Task: estimate the transition-state theory on r2SCAN+rVV10 result for the reaction O-H* + AlMeCl2 → O-AlCl2* + CH4 (first ligand exchange) on hydroxylated HfO₂(-111) of the monoclinic phase, with 2.3 terminal and 2.3 bridging OH groups per nm² (simulation cell of area 1.31 nm²) (remark: this method missed its lab check on barriers; a barrierless path may exist).
Answer: log10 of the first-order rate constant in s⁻¹ for barrier crossing from the adsorbed state at 100 °C 3.4, log10 of the first-order rate constant in s⁻¹ for barrier crossing from the adsorbed state at 200 °C 5.3, log10 of the first-order rate constant in s⁻¹ for barrier crossing from the adsorbed state at 300 °C 6.6 and log10 of the first-order rate constant in s⁻¹ for barrier crossing from the adsorbed state at 400 °C 7.5